Simulation summary

low-density non-crystalline InGaZnO4 (mass density 4.75 g/cm³), O atom (of those within 4 Å) whose 1s level changes most at an O vacancy holding one H (charge +1) | LAK ΔSCF on r²SCAN geometries (remark: not checked against measurements; a learned potential made the glass; some sites include a lasting rearrangement of the glass) | 1-sigma scatter of the oxygen 1s core-electron binding energy shift (ΔCEBE) across 24 sites 0.36 eV